LDA predicts that tetragonal Be$_{3}$MnCoZn$_{3}$ (#115) has a net spin moment of 0.20 μB per atom. revPBE predicts that a sheet of ZrSnSe$_{4}$ (-1.5% biaxial strain in its plane) has a work function of 5.72 eV.